Crystal; System; Functional; Remark; Transition-state Bader charge of the reacting Ti atom [e]; Transition-state Bader charge of the reacting C atom [e]; Transition-state Bader charge of the reacting H atom [e]
bare TiN(100); "reaction Mo(PhEt)2 → C16H19Mo* + H* (by C-H scission, on the surface's metal atoms; Mo(PhEt)2 = bis(ethylbenzene)molybdenum), 1.16 nm² cell"; r²SCAN+rVV10; crowded by its periodic images; 1.91; -0.29; -0.14